crystal & case & theory & remark & result \\
\hline
dissociation of adsorbed SiH2I2 into SiHI2* and H* on Si-terminated Mo3Si(110) bearing 3.0 CO per nm² & 1.35 nm² cell & optB88-vdW//rev-vdW-DF2 & the same calculation in rev-vdW-DF2 missed its lab check on clean surfaces' barriers; it may split as it lands & forward barrier Ea,fwd, referenced to the adsorbed reactant 0.12 eV \\
PH2(a) → PH(a) + H(a) on the Al-terminated (100) face of NiAl & - & rev-vdW-DF2 & this method missed its lab check & forward barrier Ea,fwd, referenced to the adsorbed reactant 0.66 eV \\
conversion of adsorbed Ir(chd) into adsorbed Ir(cyclo[CH2CHCHCHCHCH]) plus adsorbed H on iridium (100) & chd: 1,3-cyclohexadiene & optB88-vdW//rev-vdW-DF2 & the same calculation in rev-vdW-DF2 missed its lab check & forward barrier Ea,fwd, referenced to the adsorbed reactant 0.57 eV \\
the reaction ZrHCl3* → ZrCl3* + H* on Al-terminated D023-ZrAl3(110) & - & RPBE//rev-vdW-DF2 & - & forward barrier Ea,fwd, referenced to the adsorbed reactant 0.61 eV \\
the reaction CHCCHCC* → CCCHCC* + H* on Al/Co-terminated CoAl(110) precovered with 3.3 I per nm² & 0.91 nm² cell & r2SCAN+rVV10//rev-vdW-DF2 & the same calculation in rev-vdW-DF2 missed its lab check on clean surfaces' barriers; the barrier may be too high, as the path starts above the reactants' lowest state; the slab's lower magnetic state isn't used & forward barrier Ea,fwd, referenced to the adsorbed reactant 1.31 eV; activation energy of the reverse reaction from the separately adsorbed products 1.15 eV; ΔEa,app (covered − clean), with gas-phase reference states 1.11 eV \\
reaction Ni(Cp)* → Ni* + (Cp)* on Al-terminated Ni2Al3(10-11) & - & RPBE//rev-vdW-DF2 & a much lower path may exist & forward barrier Ea,fwd, referenced to the adsorbed reactant 1.75 eV \\
reaction Ru(cyclo[CH2CHCHCHCHCH])* → Ru* + cyclo[CH2CHCHCHCHCH]* on Ru(0001) precovered with 3.9 CO per nm² & 1.02 nm² cell & rev-vdW-DF2 & this method missed its lab check on clean surfaces' barriers; DFT didn't follow the whole path & forward barrier Ea,fwd, referenced to the adsorbed reactant 0.80 eV; activation energy of the reverse reaction from the separately adsorbed products 1.26 eV \\
the reaction Hf(CH3O)(MeCp)2(CH3)(NH3)* → Hf(CH3O)(MeCp)2(CH3)* + NH3* on Hf/N-terminated HfN(100) & - & r2SCAN+rVV10//rev-vdW-DF2 & the same calculation in rev-vdW-DF2 missed its lab check; the barrier may be far too high, as the path may not begin at the reactant's lowest pose; only an estimate, as no saddle converged & forward barrier Ea,fwd, referenced to the adsorbed reactant 1.34 eV \\
the reaction Ni(Me-amd)* → Ni(CH3NC(CH3)NCH2)* + H* on Ni/Si-terminated NiSi(010) (axes b < a < c) & Me-amd: N,N'-dimethylacetamidinate & optB88-vdW//rev-vdW-DF2 & the same calculation in rev-vdW-DF2 missed its lab check & forward barrier Ea,fwd, referenced to the adsorbed reactant 1.24 eV \\
MoOCl4(ads) → MoCl4(ads) + O(ads) on MoSi2(112) (tetragonal, Si termination, H precoverage 7.3 nm⁻²) & 1.24 nm² cell & rev-vdW-DF2 & this method missed its lab check on clean surfaces' barriers; the layer rearranges into a higher form than its reference, and a lower one may exist; the barrier may be too high, as the path starts above the reactants' lowest state; the surface itself rearranges & forward barrier Ea,fwd, referenced to the adsorbed reactant 1.17 eV \\
the reaction MoO2Br2* → MoOBr2* + O* on Mo(321) precovered with 16.2 B per nm² & 1.11 nm² cell & rev-vdW-DF2 & this method missed its lab check on clean surfaces' barriers; it may split as it lands; the barrier may be too high, as the path starts above the reactants' lowest state; the surface itself rearranges; the layer rearranges into a higher form than its reference, and a lower one may exist; the search may have missed a lower arrangement of the layer; a lower path, on which other bonds change too, may exist; further bonds break past the saddle & forward barrier Ea,fwd, referenced to the adsorbed reactant 0.93 eV \\
reaction cyclo[CH2CH2CHCHCH]* → CpH* + H* on Al/Cu-terminated θ-CuAl2(101) & - & optB88-vdW//rev-vdW-DF2 & the same calculation in rev-vdW-DF2 missed its lab check & forward barrier Ea,fwd, referenced to the adsorbed reactant 0.88 eV \\
SiH2(ads) → SiH(ads) + H(ads) on the Pt(111) surface & - & rev-vdW-DF2 & this method missed its lab check; the saddle is mainly another motion than the bond's breaking & forward barrier Ea,fwd, referenced to the adsorbed reactant 0.01 eV \\
reaction Si2H6* → 2 SiH3* on Si-terminated PtSi(011) (axes b < a < c) precovered with 15.8 Si per nm² & 1.58 nm² cell & RPBE//rev-vdW-DF2 & the search may have missed a lower arrangement of the layer; the reactant is unbound in this method, so this means little & forward barrier Ea,fwd, referenced to the adsorbed reactant 1.14 eV \\
reaction [CH3][N]1[SiH]2[N]([CH3])[C]12[CH3]* → cyclo[C(CH3)N(CH3)SiHN(CH3)]* on Ni(111) & - & rev-vdW-DF2 & this method missed its lab check; it probably has a faster way to split; further bonds break past the saddle; the top lies below the separated reactants or products & forward barrier Ea,fwd, referenced to the adsorbed reactant 0.56 eV; TS energy vs. gas-phase reactant -3.05 eV \\
dissociation of adsorbed Rh(CH2CHCH2)(CO)2 into adsorbed Rh(CH2CHCH2)(CO) and CO on the Al/Rh-terminated RhAl(110) surface bearing 7.9 H atoms per nm² & 1.01 nm² cell & r2SCAN+rVV10//rev-vdW-DF2 & the same calculation in rev-vdW-DF2 missed its lab check on clean surfaces' barriers & forward barrier Ea,fwd, referenced to the adsorbed reactant 0.44 eV; TS energy vs. gas-phase reactant -2.14 eV; ΔEa,app (covered − clean), with gas-phase reference states 0.91 eV \\